ZrSOI2 (P-1) by LDA (remark: doubtful: it includes the strain energy of another functional's geometry) -> mixing enthalpy with respect to P-1 ZrS2I2 and P-1 ZrO2I2 -68.86 meV/atom